First-principles data

formula; symmetry; method; refractive index at long wavelengths; electronic permittivity; refractive index at 589 nm; birefringence at long wavelengths; birefringence at 589 nm; Abbe number
C10H19NO6; P1; r2SCAN+rVV10 shifted to the HSE06 gap; 1.60; 2.57; 1.62; 0.028; 0.030; 71